{"formula": "monoclinic ZrO2", "sg": "P21/c", "case": "Os on Zr's site, charge -3, spin 1/2, about C1 symmetry, nucleus: Os with 4 O at 1.97 to 2.09 Å and 1 Zr at 2.64 Å, part of the defect and with the most spin", "xc": "r²SCAN on HSE06 geometries", "remark": "transition-metal guests' couplings missed their lab check; this charge is never the stable one; the orbital term is left out, and may be large; the isotropic part lacks core polarization; in a test radical the isotropic part was over 25% off the all-electron value", "¹⁸⁹Os hyperfine anisotropy (A_∥ − A_iso)/2 [MHz]": -59.7}
{"formula": "Ga-Zn-O in the amorphous phase (Ga:Zn at. ratio 5:1)", "case": "Ga atom (bonded to 5 O at 1.86 to 2.00 Å), non-defective cell, melt-quench realization 4", "xc": "r²SCAN with semicore states", "remark": "such values missed their lab check; a learned potential made the glass", "⁷¹Ga quadrupole coupling constant (C_Q) [MHz]": -15.7}
{"formula": "trimethylsilylated α-cristobalite SiO2(101) (2.4 OSiMe3/nm², 2.4 OH/nm²)", "case": "surface Si atom (bonded to O and 2 C, and to F of the adsorbate; 1.4 Å below the adsorbate-free surface's top heavy atom) beside reacted SF4 (split into CH3F3S (with CH3 from the slab, with no bond to the surface) and F (on Si)), adsorbate coverage of 0.61 per nm²", "xc": "r²SCAN ΔSCF on r²SCAN+rVV10 geometries", "remark": "its lab check passed, but had no case like this; one of several forms of this termination; other products may be lower", "binding energy E_b of the silicon 2p3/2 level with respect to the vacuum level of the surface without adsorbates (calibrated to one measured line) [eV]": 106.81, "E_B(Si 2p3/2) − E_B(substrate Si 2p3/2) [eV]": -1.03, "Si 2p3/2 initial-state shift vs. the substrate line [eV]": -1.01, "core-hole screening contribution to the Si 2p3/2 BE shift relative to the substrate signal [eV]": -0.02}
{"formula": "clean (100) surface of MgO", "case": "ligand transfer O* + NbCl5 → O-NbCl4* + Cl*, which hands Cl to a top Mg atom (originally bonded to 5 O), 1.41 nm^2 surface supercell", "xc": "r²SCAN+rVV10", "remark": "the saddle may be that of another motion", "Cl-Mg separation at the saddle point (bond formed in the reaction) [angstrom]": 3.96, "Nb-O separation at the saddle point (bond formed in the reaction) [angstrom]": 1.83, "r(Nb-Cl) at the TS, bond broken [angstrom]": 4.16, "ω_imag at the TS, lower bound on its absolute value [cm^-1]": 42}
{"formula": "gas-phase abstraction Ir(cod)Cp + H → Ir(cyclo[CH2CH2CHCHCH2CHCHCH])Cp + H2", "case": "cod: 1,5-cyclooctadiene", "xc": "ωB97M-V//ωB97X-D3(BJ)", "remark": "this method missed its lab check on activation energies", "H(TS) − H(separated reactants) at 298 K on the doublet (S = 1/2) surface [kJ mol⁻¹]": 15.9}
{"formula": "bixbyite In2O3", "sg": "Ia-3", "case": "Au on In's site, on the In site with 6 O neighbours at a mean 2.18 Å, net spin 0 μB at charge +2 and 1 μB at charge +1", "xc": "DD-r²SCAN", "remark": "one charge is never the lowest (negative U); such values missed their lab check", "E(q = +2, R_eq of q = +1) − E(q = +2, R_eq of q = +2) [eV]": 1.36, "Huang–Rhys S of the final charge state +2 after a vertical transition at the geometry of charge state +1": 26, "ħω_eff, charge state q = +2, along the +2/+1 configuration coordinate [meV]": 50, "E(q = +1, R_eq of q = +2) − E(q = +1, R_eq of q = +1) [eV]": 1.36, "Huang–Rhys S of the final charge state +1 after a vertical transition at the geometry of charge state +2": 33, "ħω_eff, charge state q = +1, along the +2/+1 configuration coordinate [meV]": 38}
{"formula": "Zr", "sg": "P63/mmc", "case": "interstitial C, most stable site, C next to 6 Zr, C taken from CH4 with release of H2", "xc": "r²SCAN+rVV10 on rescaled r²SCAN geometries", "remark": "the same calculation in r2SCAN missed its lab check on heats of solution", "solution energy without ZPE correction [eV]": -0.74, "impurity solution energy after r2SCAN zero-point correction [eV]": -1.31}
{"formula": "the reaction RhCl3* → RhCl2* + Cl* on Rh(111) precovered with 7.9 NH per nm²", "case": "1.01 nm² cell", "xc": "optB88-vdW//rev-vdW-DF2", "remark": "the same calculation in rev-vdW-DF2 missed its lab check on clean surfaces' barriers; the layer rearranges into a higher form than its reference, and a lower one may exist", "E_a from the adsorbed reactant [eV]": 0.36, "transition-state energy referenced to the vapor-phase reactant [eV]": -3.49}
{"formula": "amorphous 1:3:2 indium-gallium-zinc oxide", "case": "O atom (bonded to 2 In and 1 Zn; 3.81 Å from the defect) at interstitial H (charge -1; as a hydroxyl; nearest metals Ga at 2.5 Å, Zn at 2.5 Å, Zn at 2.6 Å, Ga at 2.7 Å and In at 2.9 Å)", "xc": "r2SCAN meta-GGA", "remark": "not checked against measurements; a learned potential made the glass; metals trap two of the electrons, and in HSE06 such forms are almost never as stable as charge +1; includes a lasting rearrangement of the glass; without the cell's charged background, about 0.2 eV higher per unit of positive charge; with the core hole its sign may differ", "initial-state chemical shift of the O 1s binding energy from its mean in the defect-free film [eV]": -0.80, "initial-state O 1s core-level binding energy shift relative to the same atom in the defect-free structure [eV]": -0.28}
{"formula": "CdSe", "sg": "P6_3mc", "case": "wurtzite phase, under pure shear stress on the (0001) plane in the [2-1-10] direction", "xc": "r2SCAN meta-GGA", "shortest Cd–Se bond length at peak stress among bonds present in the unstrained crystal [angstrom]": 2.64, "maximum Cd–Se bond length at peak stress (bonds as defined in the unstrained crystal) [angstrom]": 2.70}
{"formula": "gaseous BHCl2", "case": "name: dichloroborane", "xc": "binary-encounter-Bethe (BEB) theory on G0W0 levels//ωB97X-D3(BJ)", "remark": "not checked against measurements", "electron energy at which the ionization cross section peaks [eV]": 70}
{"formula": "α-Al2O3", "sg": "R-3c", "case": "Ga_Al–Si_Al pair, q = +1, point group C1", "xc": "r2SCAN meta-GGA", "mean Si–O distance (defect Si to 3 O neighbours) [angstrom]": 1.763, "net μ_spin [μ_B]": 0}